Computed values

In experiments on O3 Sr1 Ti1 (cubic, Pm-3m), the formation enthalpy is -1684 kJ/mol, or -3.491 eV/atom.
Q: What does LDA give for O3 Sr1 Ti1 [P4mm, #99]?
A: The energy of formation is -3.60 eV/atom.

Q: What does LDA give for C1 N2 Zr3 [C2/m, #12] (C2/m order with 44% unlike pairs) (remark: doubtful: it includes the strain energy of another functional's geometry)?
A: The energy of formation is -1.79 eV/atom.

Task: estimate the PBEsol result for Ga2PAs [P213] (remark: doubtful: it includes the strain energy of another functional's geometry).
Answer: energy of formation -0.21 eV/atom

Q: What does PET-OMAD-S (machine-learned potential) give for ordered Ta₀.₂₅Nb₀.₇₅As₀.₅Sb₀.₅ [Cm, #8]?
A: The energy of formation is -0.44 eV/atom.

Task: estimate the PBE result for Pd1 Pt1 Si2 [Cc, #9].
Answer: energy of formation -0.61 eV/atom

When BN (R3m) is measured, the formation enthalpy is -247.6 kJ/mol (r-BN (rhombohedral), 298 K, derived from measured w-BN to r-BN transformation enthalpy, transformation enthalpy calorimetry).
Task: estimate the MACE-MPA-0 (machine-learned potential) result for 3R-BN (remark: doubtful: it includes the strain energy of another functional's geometry).
Answer: energy of formation -1.34 eV/atom

Q: What does PET-MAD-S 1.6 (machine-learned potential) give for Cl1 Cu2 N1 [C2, #5]?
A: The energy of formation is 0.24 eV/atom.

Task: estimate the MACE-MPA-0 (machine-learned potential) result for Fe1 Mn1 Ni5 Pt1 [Imma, #74].
Answer: energy of formation -0.15 eV/atom